First-principles data

PbZrO3 [P4mm] ((001) biaxial strain, ε_∥ = -2.25%, ε_⊥ = 0) was studied in HSE06@PBE, where its calculated VBM–CBM gap equals 3.2 eV.
FeCoNi [P3m1] (-3% uniaxial strain along [0001]) was studied in DFT-PBEsol, where its calculated VBM–CBM gap equals 0.0 eV.